Benchmark for NbRhP (Pnma)

### Superconducting temperature
| source | value | notes |
|---|---|---|
| anisotropic Eliashberg theory in PBEsol | 7.6 K | calculated |
| isotropic Eliashberg theory in PBEsol | 7.6 K | calculated |
| lab | 4.08 K | C37 (Co2Si type) |

### Band gap
| source | value | notes |
|---|---|---|
| r²SCANh | 0.00 eV | calculated |
| DFT (LDA) | 0.00 eV | calculated |
| r²SCAN+rVV10 | 0.00 eV | calculated |
| optB86b-vdW | 0.00 eV | calculated |
| BEEF-vdW | 0.00 eV | calculated |
| DFT-PBEsol | 0.00 eV | calculated |
| DFT-HSE06 | 0.00 eV | calculated |
| DFT-PBE | 0.00 eV | calculated |
| DFT-r2SCAN | 0.00 eV | calculated |
| lab | 0 eV | C37 (Co2Si type), a metal, no gap |